Calculated properties

## AgZn$_4$ in No. 12
HSE06 results
remark: doubtful: it includes the strain energy of another functional's geometry
formation energy: 0.01 eV per atom

## Hf$_2$ZrTi$_3$In$_2$ in No. 69
PBEsol results
density of states within about 0.4 eV of the Fermi level: 1.099 states/eV per atom
energy of mixing from HfTi2In and HfZr2In in the P4/mmm structure: 14.81 meV/atom